Computed values

NaLiScSbS<sub>4</sub> [No. 10]
functional: DFT (PBEsol)
average distance d<sub>avg</sub> from Na to the 6 nearest atoms: 2.830 Å
average distance d<sub>avg</sub> from Li to the 6 nearest atoms: 2.696 Å